single gas-phase pair of neutral Na and Al atoms, lowest-energy state found, with respect to the isolated atoms | scalar-relativistic LDA (remark: not checked against measurements) | pair potential V(r) at r = 0.1 Å: 10684.7 eV | pair potential V(r) at r = 0.125 Å: 7502.0 eV | pair potential V(r) at r = 0.15 Å: 5545.0 eV | pair potential V(r) at r = 0.2 Å: 3311.8 eV | pair potential V(r) at r = 0.25 Å: 2101.5 eV | pair potential V(r) at r = 0.3 Å: 1390.4 eV
amorphous MoO3 with 4.1 OH/nm² (model of the native oxide on Mo), reaction OH* + H2 → H* + H2O, 1.46 nm² supercell, gas pressure 10 Pa | transition-state theory on optB88-vdW//r2SCAN+rVV10 (remark: r2SCAN+rVV10 missed its lab check on barriers; a higher saddle may lie on the way; a lower path may exist; one patch of a glass that a learned potential made) | Arrhenius activation energy of the surface reaction starting from the adsorbed state at 250 °C: 1.36 eV | decadic logarithm of the rate coefficient in s⁻¹ for reaction out of the adsorbed state at 250 °C: -2.0 | log kb (base 10, backward reaction, s⁻¹) at 250 °C: 12.9 | log10 of the reaction probability per impingement at T = 250 °C: -18.3
Si(110), with one H on each top Si atom, O atom (in C2H5O2; bonded to H and C) of reacted acetic acid (turned into C2H5O2 (with H from the slab, on Si)), coverage 0.80 per nm² | HSE06 ΔSCF on r2SCAN+rVV10 geometries (remark: other products may be lower) | O 1s XPS peak position on a binding-energy scale zeroed at the adsorbate-free surface's vacuum level and calibrated with one measured line: 537.57 eV
clean β-Si3N4(0001) slab, C atom (in C3H9Si; bonded to 3 H and Si; C-Si 1.87 Å) of the adsorbed product of the step SiMe3(NMe2) → SiMe3* + NMe2*, adsorbed at a surface density of 0.67 × 10¹⁴ per cm² | r2SCAN on r2SCAN+rVV10 geometries (remark: the surface is metastable, as it has a lower form; the product may have lower forms) | net Bader charge of the carbon atom in the ground state: -0.72 e | Bader charge on core-ionised C, counting the hole's positive charge: -1.40 e | core-hole-induced increase in the adsorbate's Bader electron count (overestimates CT): 0.17
unimolecular decomposition of MoH2F3(g) to MoH2F2(g) and F(g) | ωB97M-V//ωB97X-D3(BJ) (remark: not checked against measurements; a ground state's spin is unsure) | bond dissociation energy at 0 K: 4.31 eV
OH-terminated amorphous SiO2 (4.1 OH nm⁻²), reaction O-[C4H12NSi]* + HfI4 → O-HfI3* + [C4H12NSi]I at a full inhibitor layer of bis(dimethylamino)dimethylsilane (bound by SiMe2(NMe2)2 + H* → SiC4H12N* + C2H7N; 2.1 per nm²), less one molecule per cell,, 1.45 nm² supercell, gas pressure 10 Pa | transition-state theory on rev-vdW-DF2//r2SCAN+rVV10 (remark: not checked against measurements; one patch of a glass that a learned potential made; the reference layer relaxed to a lower form; the slab has a lower form; with estimated vibrations) | log10(r_net / s⁻¹) per site at 150 °C, competing reactions neglected: -13.8 | log10(r_net / s⁻¹) per site at 250 °C, competing reactions neglected: -11.5 | log10(r_net / s⁻¹) per site at 350 °C, competing reactions neglected: -9.9
unimolecular decomposition of Ga(O)H(g) to GaO(g) and H(g) | ωB97M-V//ωB97X-D3(BJ) (remark: not checked against measurements) | bond dissociation energy at 0 K: 2.93 eV
single Mg-for-Ni substitution 0.7 Å under the terminating Si plane of NiSi2(111), Mg displaced from the lattice site after relaxation | rev-vdW-DF2 (remark: this method missed its lab check on pure metals; reference state: metastable, as a structure with a displaced host atom lies lower) | segregation energy E_seg with respect to the same type of site at a depth of 3.8 Å (negative if this site is favoured): -2.13 eV
decomposition of chemisorbed or physisorbed CH3CH(CH3)OH to surface-bound CH3CH(CH3)O and H on N/Ti-terminated TiN(100) | rev-vdW-DF2 (remark: this method missed its lab check) | activation barrier relative to the adsorbed reactant: 0.38 eV | ETS − E(gas-phase reactant): -0.45 eV
hydroxylated monoclinic HfO2 (-111) facet with 2.3 terminal OH and 2.3 μ-OH groups per nm², Si atom (bonded to N and 3 C) of intact adsorbed trimethyl(pyrrolidino)silane, adsorbed at a surface density of 0.76 × 10¹⁴ per cm² | r2SCAN on r2SCAN+rVV10 geometries | net Bader charge of the silicon atom in the ground state: 2.84 e | Bader charge on core-ionised Si, counting the hole's positive charge: 2.00 e | core-hole-induced increase in the adsorbate's Bader electron count (overestimates CT): 0.11
amorphous indium zinc oxide with an atomic In:Zn ratio of 2:1, 96 O atoms, defect-free, melt-quenched sample 1 | HSE06 on r2SCAN geometries (remark: such values missed their lab check; a learned potential made the glass) | absolute oxygen-17 quadrupolar coupling C_Q averaged over all oxygen atoms: 2.88 MHz | magnitude of the ¹⁷O quadrupole coupling constant C_Q averaged over the 24 atoms with 3 metal nearest neighbors: 4.59 MHz | magnitude of the ¹⁷O quadrupole coupling constant C_Q averaged over the 67 atoms with 4 metal nearest neighbors: 2.35 MHz | magnitude of the ¹⁷O quadrupole coupling constant C_Q averaged over the 5 atoms with 5 metal nearest neighbors: 1.68 MHz
perovskite-structured SrTiO3, (110) film clamped to the lattice of BaSnO3, space group Cc, pseudocubic axes a ≤ b | LDA (remark: not checked against measurements) | length of lattice vector a: 3.914 angstrom | lattice parameter b: 3.914 angstrom | c lattice parameter: 4.085 angstrom | unit-cell volume per formula unit (V/Z): 62.34 Å3 | average bond angle at the anions bridging octahedra: 165.5 ° | greatest deviation of any interaxial angle from 90°: 5.1 °
TiB2 (space group P6/mmm), vacancy-assisted Mo migration, substitutional on the Ti site, paired with V_Ti | HSE06 on r2SCAN geometries (remark: not checked against measurements; a hybrid on so coarse a k-mesh is unreliable in a metal; activation energies built on it missed their lab check) | migration barrier within the (001) plane: 7.49 eV | maximum saddle-point energy of the dopant-moving jumps, with the lowest dopant–vacancy pair as zero: 7.49 eV
aqueous half-reaction [RuF3(OH)2(H2O)]⁻ + e⁻ ⇌ [RuF3(OH)2(H2O)]²⁻ | PBE0-D3(BJ)/SMD//B3LYP-D4 with 12 explicit outer waters (remark: the method's mean absolute error on like measurements is 0.19 V) | E° vs SHE: 0.17 V
4H-SiC, Si interstitial, 4H polytype, charge +3, spin 1/2, about C3v symmetry, nucleus: C with 4 Si at 1.87 to 1.90 Å, 4.7 Å from the atom with the most spin, mean of 3 alike | HSE06 (remark: this charge is never the stable one) | ¹³C hyperfine A-tensor eigenvalue closest to zero: 5.35 MHz | intermediate-magnitude principal value of the ¹³C hyperfine tensor: 5.39 MHz | ¹³C hyperfine tensor eigenvalue with the largest absolute value: 7.70 MHz | core spin-polarisation contribution to the ¹³C Fermi contact term: -0.63 MHz
GaN, vacant Ga site next to O substituting for N, charge -1, spin 1/2, about C1 symmetry, nucleus: N with 3 Ga at 1.92 to 1.93 Å, with the most spin | HSE06 | Np↑ − Np↓ in the atom's PAW sphere: 0.540 electrons
Zn–O scission by OH⁻(aq) in a cluster model of In, Ga, Zn or Sn oxide such as IGZO or ITO (Zn(OH)(H2O)2–OZn(OH)(H2O)2), 3 additional explicit water molecules, 1 M etchant, hydrolysis | ωB97M-V/SMD//B3LYP-D4 (remark: this method missed its lab check; the metal has fewer neighbors than in many solids, so may react far more easily than its film; the metal may hold too few waters; ωB97M-V's barriers on metals are below measured ones; forms with a further bridge, which can be much lower, were left out) | gas-phase electronic energy component of the Gibbs free energy of activation at 25 °C: 53.1 kJ/mol | continuum solvation contribution to ΔG‡ at 25 °C: -9.3 kJ/mol | zero-point component ΔE_ZPE of the Gibbs activation energy at 25 °C: -3.2 kJ/mol | thermal enthalpy contribution to ΔG‡ at 25 °C: -1.3 kJ/mol | −TΔS contribution to ΔG‡ at 25 °C: 2.7 kJ/mol
reaction of MoOF4 with N2H4 to form MoO(NH2NH)F3 and HF in the gas phase | transition-state theory with Eckart tunneling on ωB97M-V//ωB97X-D3(BJ) (remark: this method missed its lab check on rates) | log10 of the per-collision reaction probability at 100 °C in the high-pressure limit: -5.5 | log10 of the per-collision reaction probability at 200 °C in the high-pressure limit: -5.5 | log10 of the per-collision reaction probability at 300 °C in the high-pressure limit: -5.5 | log10 of the per-collision reaction probability at 400 °C in the high-pressure limit: -5.4
Zn-substituted polar orthorhombic ZrO2 with Zn on 6.25% of cation sites and 3.12% of the O sites vacant to compensate it, all stresses relaxed to zero, one SQS model Zr30Zn2O62, homogeneous (not domain-wall) switching with polar and spacer layers swapped | r2SCAN+rVV10 | V‡ per cation site: 33.95 Å3 | calculated bandgap energy (at the transition state): 4.02 eV
gaseous SeH(SH), name: hydrido(sulfanyl)selenium | binary-encounter-Bethe (BEB) theory on Hartree-Fock orbitals with an ωB97M-V threshold (remark: not checked against measurements) | total electron-impact ionization cross section Q_ion(70 eV): 8.57 Å² | total electron-impact ionization cross section Q_ion(100 eV): 7.94 Å² | total electron-impact ionization cross section Q_ion(200 eV): 5.86 Å² | total electron-impact ionization cross section Q_ion(500 eV): 3.25 Å² | total electron-impact ionization cross section Q_ion(1000 eV): 1.92 Å²
gas-phase dissociative ionization e⁻ + SiCpCl2 → SiCl2 + Cp⁺ + 2 e⁻ | r2SCAN-D4//ωB97X-D3(BJ) (remark: not checked against measurements) | minimum energy thermochemically required for the reaction at 0 K: 9.60 eV
monoclinic ZrO2, space group P21/c, with Ce substituted on 9.38% of the cation sublattice, unstressed, disorder represented by a single Zr29Ce3O64 quasirandom cell | r2SCAN+rVV10 (remark: not checked against measurements) | calculated bandgap energy (counting any defect levels): 2.47 eV
N2(ads) on Si-terminated t-MoSi2(112) with preadsorbed Si (16.9 nm⁻²), 1.24 nm² of surface per periodic cell | r2SCAN+rVV10//rev-vdW-DF2 (remark: the same calculation in rev-vdW-DF2 missed its lab check on clean surfaces; the surface itself rearranges; the layer rearranges into a lower form than its reference; the layer has a lower arrangement that the search missed) | energy of adsorption (negative = exothermic): -0.14 eV | adsorption energy difference from the bare surface (positive if weaker): -0.02 eV
Pca2_1 ZrO2 (111) slab in vacuum (5 cation layers), polar direction c, 46 Å² surface cell with 1 H⁺ attached to the negative face and 1 OH⁻ to the positive face | r2SCAN+rVV10 (remark: not checked against measurements) | average bond length of OH coordinated to 2 cations on the positively polarized surface: 2.27 angstrom | average Bader charge of OH coordinated to 2 cations on the positively polarized surface: -0.70 e
W(110), with half a layer of O in threefold hollows (2×1), (cyclopentadienyl)tris(dimethylamido)hafnium adsorbed, 1.13 nm² cell | r2SCAN+rVV10 (remark: crowded by its periodic images) | change in the cell's dipole moment on adsorption (positive if its positive end points outward): 0.90 e Å | ΔWF upon adsorption: -1.46 eV | adsorption-energy ZPE correction: 0.24 eV | adsorption entropy from harmonic vibrational frequencies at 250 °C and 1 bar: -309 J/(mol K)
W(001)/o-Hf0.5Zr0.5O2/W(001) capacitor, O atom (bonded to 1 W at 1.96 Å and 2 Zr at 2.07 to 2.14 Å; 1.9 Å into the orthorhombic Hf0.5Zr0.5O2 from the electrode's outer plane that the polarization points away from) in a stack | r2SCAN (remark: one small model of the interface) | ground-state net Bader charge on the oxygen atom: -1.30 e | electron gain on the core-hole atom in bands within about 1 eV of the Fermi level: -0.02
amorphous In-Ga oxide (In:Ga = 1:1), Ga atom (bonded to 4 O; 3.58 Å from the defect) at interstitial H (charge -1; as H on metal; nearest metals Ga at 1.5 Å, In at 1.9 Å, In at 3.1 Å, Ga at 3.2 Å and Ga at 3.2 Å) | r2SCAN (remark: not checked against measurements; a learned potential made the glass; usually not the lowest form at this charge; without the cell's charged background, about 0.2 eV higher per unit of positive charge; with the core hole its sign may differ) | initial-state gallium 1s core-electron binding energy minus its mean value in the film without defects: 0.07 eV | defect-induced initial-state shift in the Ga 1s binding energy of the same atom: -0.07 eV
monoclinic Hf0.5Zr0.5O2 (P21/c), unstressed, disorder represented by a single Hf16Zr16O64 quasirandom cell | HSE06 on r2SCAN+rVV10 geometries (remark: not checked against measurements) | offset of the highest occupied level from that of the polar Pca2_1 phase, aligned at the anions: 0.02 eV | CBO with respect to the polar Pca21 phase, aligned at the anions: -0.31 eV
Ni2Si (space group Pnma), (011) surface plane, outer planes as cut: Si2/Ni2/Ni2/Ni2 at depths of 0.0/0.2/1.0/1.4 Å, axes: 5.0 × 3.7 × 7.0 Å | optB88-vdW//rev-vdW-DF2 (remark: not checked against measurements) | work function Φ: 5.00 eV; vs measured: Ni2Si (Pnma): work function = 4.94 eV
Ca-Nb co-doped wurtzite GaN with 33.3% Ca and 16.7% Nb on the cation sites, zero stress, single Ga24Ca16Nb8N48 SQS, monodomain state | r2SCAN (remark: not checked against measurements) | elastic stiffness coefficient c11 (Voigt notation): 146 GPa | elastic stiffness coefficient c12 (Voigt notation): 76 GPa | elastic stiffness coefficient c13 (Voigt notation): 67 GPa | elastic stiffness coefficient c33 (Voigt notation): 99 GPa | elastic stiffness coefficient c44 (Voigt notation): 43 GPa
amorphous Ni60Nb40 with one Ni atom replaced by Ru, average over sites | PBEsol on r2SCAN geometries (remark: the same calculation in r2SCAN missed its lab check; a learned potential made the glass; only 2 sites gave a value; sites were chosen for an easy hop of the host's atom) | activation energy offset from nickel self-diffusion by vacancy hopping (migration energy difference minus vacancy binding energy): -0.12 eV
a shorted capacitor of wurtzite Al0.67Sc0.33N (0001) between Al(111) electrodes, 8 cation planes thick, ordered alloy with zigzag chains of the rarer cation, fcc Al strained to fit the film, abrupt single-domain model, with 1/3 O added for each outermost cation at its top interface, polarized away from the top interface | RPBE on r2SCAN+rVV10 geometries (remark: not checked against measurements; an electrode reconstructed; an electrode reconstructed in the reference capacitor) | Δ(E_CBM − EF) at the top interface relative to the stoichiometric termination: 0.85 eV